When intermetallic TiRe3 [P4/mmm] is calculated with r2SCAN, the density is 16.98 g/cm³, the energy above competing phases is 85 meV/atom, the cohesive energy is 7.08 eV/atom and the states at Fermi level is 0.53 per eV per atom.
We ran r2SCAN on intermetallic FeCo3Ni3 [P63/m] and found that its density is 9.05 g/cm³, its energy above competing phases is 30 meV/atom, its cohesive energy is 4.74 eV/atom and its states at Fermi level is 0.58 per eV per atom.
We ran r2SCAN on MgTi4N2 [Cmcm] and found that its density is 4.44 g/cm³, its energy above competing phases is 225 meV/atom, its cohesive energy is 5.31 eV/atom and its states at Fermi level is 0.39 per eV per atom.
We ran r2SCAN on Ag5Al4 [Cmcm] and found that its density is 7.29 g/cm³, its energy above competing phases is 28 meV/atom, its cohesive energy is 3.21 eV/atom and its states at Fermi level is 0.22 per eV per atom.
When AgCd2InS4 (silver cadmium indium sulfide) [Cm] is calculated with r2SCAN, the density is 4.77 g/cm³, the energy above competing phases is 24 meV/atom and the cohesive energy is 3.07 eV/atom.
When Ba2Ge3 (barium germanide) [Cmcm] is calculated with r2SCAN, the density is 5.43 g/cm³, the energy above competing phases is 64 meV/atom, the cohesive energy is 3.74 eV/atom and the states at Fermi level is 0.57 per eV per atom.
We ran r2SCAN+U+rVV10 on SrNi2(AsO4)2 [R-3] and found that its density is 5.23 g/cm³ and its energy above competing phases is 9 meV/atom.
When intermetallic AuGa [Pnma] is calculated with r2SCAN, the density is 12.48 g/cm³, the energy above competing phases is -19 meV/atom, the cohesive energy is 3.35 eV/atom and the states at Fermi level is 0.24 per eV per atom.
When BiTa3O9 (bismuth tantalum oxide) [P21/m] is calculated with r2SCAN+rVV10, the density is 8.98 g/cm³, the energy above competing phases is 11 meV/atom and the cohesive energy is 6.92 eV/atom.
We ran r2SCAN+rVV10 on Zr4PSe5 [C2/m] and found that its density is 5.74 g/cm³, its energy above competing phases is 32 meV/atom, its cohesive energy is 5.67 eV/atom and its states at Fermi level is 0.35 per eV per atom.
When Y2TeS2 [P-3m1] (no spin) is calculated with r2SCAN+rVV10, the density is 4.66 g/cm³ and the cohesive energy is 5.63 eV/atom.
We ran r2SCAN on TmMn6Ge6 [P6/mmm] and found that its density is 8.26 g/cm³, its energy above competing phases is 13 meV/atom and its states at Fermi level is 0.24 per eV per atom.
We ran r2SCAN on wurtz-stannite Ag2CdSiS4 and found that its density is 4.53 g/cm³, its energy above competing phases is -13 meV/atom and its cohesive energy is 3.48 eV/atom.
When Ca2PdZn [P21/m] is calculated with r2SCAN, the density is 4.21 g/cm³, the energy above competing phases is 0 meV/atom, the cohesive energy is 2.96 eV/atom and the states at Fermi level is 0.57 per eV per atom.
We ran r2SCAN+U on pseudobrookite cobalt dititanate and found that its density is 4.24 g/cm³ and its energy above competing phases is -5 meV/atom.
When rock-salt germanium monosulfide [Fm-3m] is calculated with r2SCAN, the density is 4.43 g/cm³, the cohesive energy is 3.54 eV/atom and the states at Fermi level is 0.003 per eV per atom. In the lab, GeS (Pnma) shows a cohesive energy of 715 kJ/mol (heats of formation). In the lab, GeS (amorphous) shows a density of 3.31 g/cm³ (freshly precipitated powder).